Computed values

1. bare (111)-oriented nickel surface, ordered monolayer of the carboxylic acid C9H18O2 (R-COOH → RCOO* + ½ H2, R = octyl), Γ = 3.85 molecules nm⁻², 1/cell: r2SCAN+rVV10 on rev-vdW-DF2 geometries (remark: not checked against measurements) SAM formation energy per molecule vs the unfunctionalized surface and gas-phase precursor (negative if exothermic) -1.78 eV, work function of the surface without the monolayer 5.03 eV
2. phosphosilicate glass with one P to eight Si (modelled as Si32P4O74), reaction P-O + H2S → P-SH + H-O of one molecule with one P-O bond, at one 1.55 Å bond picked as typical, with the attacked P bonded to 4 O, and the leaving O to 1 P and 1 Si at an angle of 152° to the bond, with the molecule beside it, before it reacts: r2SCAN+rVV10 (remark: the glass is a bond-switching model) distance between the attacked P and the leaving O 1.55 Å, d(P–S) between the attacked atom and the S from the molecule 3.53 Å, S(molecule)–H(transferred) distance 1.35 Å, internuclear distance r from the migrating H to the leaving-group O 5.23 Å
3. elementary step MoOCl₄* → MoCl₄* + O* on Al-covered Mo(321) with 5.4 preadsorbed Al atoms per nm², lateral cell area: 1.11 nm²: rev-vdW-DF2 (remark: this method missed its lab check on clean surfaces' barriers) apparent activation barrier, referenced to the gas-phase reactant -4.75 eV
4. nitrogen vacancy near the Si₃N₄/GaN(11̄00) interface, 1.6 Å into the GaN from interface 2, site bonded to 4 Ga: HSE06 (remark: one site in one model; this method missed its lab check) isotropic part of the 69Ga hyperfine tensor at the atom with the largest spin, charge state 0 1200.7 MHz
5. titanium diboride [P6/mmm], Znᵢ defect: PBEsol on r2SCAN geometries (remark: not checked against measurements; may not be converged with the cell's size; it pushes an atom of B off its site) Zn defect formation energy (reference: elemental bulk Zn) 8.77 eV
6. copper [Fm3̄m], Ti-F pair (Ti on Cu's site and F on Cu's site), separated by 4.43 Å in a supercell with 108 lattice sites, nominal site-to-site distance 4.37 Å, 1 host atom adjacent to both: PBEsol on rescaled r2SCAN geometries (remark: the same calculation in r2SCAN missed its lab check on indium's pairs in Cu and Ag) binding energy (positive for attraction) 0.053 eV
7. HfZrO4 [Pc], interstitial N, net spin 1 μB at charge 0 and 0 μB at charge -1: DD-r2SCAN (remark: other motions may carry the capture; one vibration describes it poorly; such barriers missed their lab check, and real ones can be far lower) activation barrier for capture of an electron at charge 0, Marcus model 0.31 eV
8. bare W(110), O atom (bonded to C and Al, and to W of the surface) of intact adsorbed AlMe2(OiPr), coverage 0.88 per nm²: PBEsol ΔSCF on r2SCAN+rVV10 geometries (remark: its lab check passed, but had no case like this; at best metastable, as a reacted form is lower) O 1s binding energy (referenced to the Fermi level, calibrated to one measured line) 531.85 eV
9. beta-Si3N4 [P63/m], interstitial Rh, charge -2, spin 1/2, about C3h symmetry, nucleus: N with 3 Si at 1.73 to 1.74 Å, 6.0 Å from the atom with the most spin, mean of 6 alike: r2SCAN on HSE06 geometries (remark: this charge is never the stable one; in a test radical the isotropic part was over 25% off the all-electron value) a_iso(¹⁴N) 1.74 MHz, nitrogen-14 anisotropic hyperfine parameter (A∥ − a)/2 0.09 MHz
10. monoclinic hafnium dioxide [P2₁/c], Si_{Hf}–Nb_{Hf} complex, spin-polarized, total moment 1 μB at charge state 0 and 2 μB at charge state -1, not the lowest-energy structure but a metastable one at charge state 0: HSE06 transition level ε(0/-) measured from the VBM 4.35 eV, transition level ε(0/-) measured down from the CBM 1.37 eV
11. amorphous oxide of Ga and Zn in the atomic ratio 5:1, O atom (bonded to 2 Ga and 2 Zn; 3.27 Å from the defect) at an O vacancy with one H 2.1 Å away (charge -1; as H on metal; the missing O was bonded to 3 Ga; the metals nearest to the vacant site are Ga at 1.5 Å, Ga at 1.7 Å, Ga at 2.5 Å, Ga at 3.5 Å and Zn at 3.5 Å): HSE06 on r2SCAN geometries (remark: such values missed their lab check; a learned potential made the glass; metals trap two of the electrons) ¹⁷O quadrupole coupling C_Q (eQV_zz/h) -4.74 MHz
12. gaseous Sc(NH2)(NEtMe)2, name: amidobis(ethylmethylamido)scandium: ωB97M-V without VV10//ωB97X-D3(BJ) (remark: not checked against measurements) static isotropic electronic polarizability α_iso 21.3 Å^3
13. amorphous Ga2O3, Ga atom (bonded to 4 O; 3.88 Å from the defect) at an O vacancy with one H 2.1 Å away (charge -1; as H on metal; the missing O was bonded to 3 Ga; the metals nearest to the vacant site are Ga at 1.4 Å, Ga at 1.6 Å, Ga at 2.2 Å, Ga at 3.2 Å and Ga at 3.6 Å): LAK on r2SCAN geometries (remark: such values missed their lab check; a learned potential made the glass; metals trap two of the electrons; the sign means little, as η is near 1) nuclear quadrupole coupling constant C_Q of ⁷¹Ga 24.9 MHz
14. gallium(III) arsenide, S_{As}–Ga_{As} complex, charge 0, spin 1/2, about C1 symmetry, nucleus: Ga with 1 Ga at 2.37 Å and 3 As at 2.46 to 2.47 Å, 2.37 Å from the atom with the most spin: HSE06 (remark: sensitive to the k-mesh; rough, as it's sensitive to the k-mesh; the isotropic part lacks core polarization) smallest-magnitude principal value of the ⁶⁹Ga hyperfine tensor -59.0 MHz, ⁶⁹Ga A-tensor eigenvalue of intermediate magnitude -60.0 MHz, largest-magnitude principal value of the ⁶⁹Ga hyperfine tensor -60.8 MHz
15. adsorbed SiFI₃ on ZrSi₂(021) (axes c < a < b) with Si termination: rev-vdW-DF2 (remark: some starts fell apart, so it may be short-lived) nearest surface Si distance from adsorbate I 2.98 Å, nearest surface Zr distance from adsorbate I 3.04 Å, fluorine–silicon bond length in the adsorbate 1.61 Å, longest Si-I bond length in the adsorbate 2.65 Å
16. monoclinic ZrO2 [P21/c], Cl on O's site next to Nb on Zr's site, charge -1, spin 1/2, on the O site with 3 Zr at a mean 2.09 Å, about C1 symmetry, nucleus: O with 3 Zr at 2.05 to 2.16 Å, 3.42 Å from the atom with the most spin: r2SCAN on HSE06 geometries (remark: in a test radical the isotropic part was over 25% off the all-electron value) isotropic hyperfine parameter a for ¹⁷O -5.26 MHz, axial component of the ¹⁷O hyperfine tensor, (A∥ − A_iso)/2 -1.97 MHz
17. O interstitial near the amorphous HfO₂/amorphous SiO₂ interface, a-HfO₂, 1.3 Å from interface 1, bonding 3 Hf (charge +1) / 1 Hf + 1 Si (charge -2): TASK (remark: one site in one model; a metastable level in HSE06; includes a wider rearrangement of the stack; the defect moves or rebonds away from this site; not converged with the cell's size; its depth differs with its charge; the same calculation in HSE06 missed its lab check) thermodynamic charge-state transition energy (0/-1) measured from the valence band top of amorphous HfO₂ 1.15 eV
18. the gas-phase abstraction SiH(CH3)3 + CH3 → SiH(CH2)(CH3)2 + CH4: ωB97M-V//ωB97X-D3(BJ) Δ_rH(298 K) -14.6 kJ mol⁻¹, Gibbs free energy of reaction at 100 °C and 1 bar -17.8 kJ mol⁻¹, Gibbs free energy of reaction at 200 °C and 1 bar -18.3 kJ mol⁻¹, Gibbs free energy of reaction at 300 °C and 1 bar -18.6 kJ mol⁻¹, Gibbs free energy of reaction at 400 °C and 1 bar -18.8 kJ mol⁻¹
19. otherwise Cl-terminated Ge(001)-(2×1), reaction Ge2H6(g) → Ge2H5* + H* (dissociative adsorption) at the two atoms of one dimer (bare Ge and bare Ge), lateral cell area of 2.56 nm²: transition-state theory on r2SCAN+rVV10 (remark: this method missed its lab check on barriers) log10 of the number of barrier crossings per second per free site from the gas at 1 Torr, 300 °C 3.6, log10 of the number of barrier crossings per second per free site from the gas at 1 Torr, 400 °C 3.3, log10 of the number of barrier crossings per second per free site from the gas at 1 Torr, 500 °C 3.1, log10 of the surface reaction rate constant in s⁻¹, starting from the adsorbed state, at 300 °C 7.6, log10 of the surface reaction rate constant in s⁻¹, starting from the adsorbed state, at 400 °C 8.3, log10 of the surface reaction rate constant in s⁻¹, starting from the adsorbed state, at 500 °C 8.9
20. amorphous InGaZnO_x (In/Ga/Zn molar ratio 1/3/6), Zn atom (with a share of the trapped electrons; neighbours O at 2.03, 2.06 and 2.07 Å; nearest metal Ga at 2.56 Å; 1.42 Å from the defect) at an O vacancy (charge 0; the missing O was bonded to 1 Ga and 3 Zn; nearest metals Zn at 1.4 Å, Ga at 1.6 Å, Zn at 2.4 Å, Zn at 2.6 Å and Zn at 3.3 Å): LAK ΔSCF on r2SCAN geometries (remark: not checked against measurements; a learned potential made the glass; includes a lasting rearrangement of the glass) ΔE_B(Zn 2p) with respect to the pristine-film Zn average 0.01 eV
21. conversion of adsorbed CH₂C(O)CHC(CH)O and adsorbed oxygen into adsorbed CH₂C(O)CHC(C)O and adsorbed OH on Rh(100): r2SCAN+rVV10//rev-vdW-DF2 (remark: the same calculation in rev-vdW-DF2 missed its lab check) activation barrier with respect to the separately adsorbed reactants 1.17 eV
22. amorphous InGaZnO_x (In/Ga/Zn molar ratio 2/1/3), O atom (bonded to 2 In, 1 Ga and 1 Zn; 2.95 Å from the defect) at interstitial H (charge +1; as a hydroxyl; nearest metals Zn at 2.3 Å, Ga at 2.5 Å, Ga at 2.6 Å, In at 2.6 Å and In at 2.9 Å): LAK on r2SCAN geometries (remark: such values missed their lab check; a learned potential made the glass) ¹⁷O quadrupole coupling C_Q (eQV_zz/h) 0.97 MHz
23. hydroxyl-terminated alpha-Al₂O₃(11̄02) with 4.1 terminal and 4.1 bridging OH groups per square nanometer, C atom (bonded to 2 O and C, and to O of the surface) of intact adsorbed acetic acid, surface concentration Γ = 0.82 nm⁻²: PBEsol ΔSCF on r2SCAN+rVV10 geometries (remark: a bond of the surface opens) binding energy E_b of the carbon 1s level with respect to the vacuum level of the surface without adsorbates (calibrated to one measured line) 294.45 eV
24. post-reactive complex in the gas-phase reaction of WH₃F₃ with H₂ to give WH₄F₂ and HF, total electron spin 0: PW6B95-D3(BJ)//ωB97X-D3(BJ) (ωB97X-V for some structures) (remark: not checked against measurements) enthalpy at 298 K with respect to the infinitely separated reactants 98.6 kJ mol⁻¹